DFT-PBEsol predicts that Mg3CdZn2S6 (P3m1, trigonal) has a bulk modulus B of 64 GPa.
DFT (LDA) gives tetragonal WSi2 (I4/mmm, tetragonal) a bulk modulus B of 243 GPa. As measured, it has a bulk modulus of 222 GPa.
DFT-r2SCAN predicts that CsCl-type RuSi (Pm-3m, cubic) has a bulk modulus B of 284 GPa.
SevenNet-0 (machine-learned potential) gives ordered NbAs0.25P0.75 (C2, monoclinic) a bulk modulus B of 166 GPa.
PET-MAD-S 1.6 (machine-learned potential) gives In3P2Sb (C2221) a bulk modulus B of 56 GPa.
PET-OMat-S (machine-learned potential) gives GaSnTe2 (P4/mmm) a bulk modulus B of 44 GPa.
DFT-PBEsol gives ordered Ga0.5Al0.5Bi (P3m1, trigonal) a bulk modulus B of 43 GPa.
CHGNet 0.3.0 (machine-learned potential) predicts that 4H-Ge has a bulk modulus B of 53 GPa. As measured, Ge (diamond, Fd-3m) has a bulk modulus of 77.2 GPa (298 K).